According to r2SCAN meta-GGA, tin on the indium site with added hydrogen near the interface of a-HfO₂ on a-In₃GaZn₂O₈ (at a depth of 6.6 Å in amorphous In₃GaZn₂O₈ from interface 1) (remark: one site in one model; shallow levels aren't counted) has a stable charge across the gap of amorphous In3GaZn2O8 of 2 e.

According to HSE06 hybrid DFT, V_O–H complex near the a-Al₂O₃/a-In₃GaZn₂O₈ interface (at a depth of 5.2 Å in amorphous Al₂O₃ from interface 1) (remark: one site in one model; shallow levels aren't counted; the passivant doesn't stay bonded at the defect; includes a wider rearrangement of the stack) has a stable charge across the gap of amorphous In3GaZn2O8 of 3 e.